DFT results

Within DFT (PBE), Si-site vanadium (site 1 of 2) in ZrSi5N8 (I-4, No. 82) (1 in every 10 substituted) (remark: doubtful) is found to have a cell spin magnetic moment of 0.999 μB. The In_Hf defect in pyrochlore Y2Hf2O7 (Fd-3m, No. 227) (1 in every 8 substituted) was studied in DFT (PBE), where its cell spin magnetic moment equals 0.995 μB and its largest on-site spin moment equals 0.101 μB.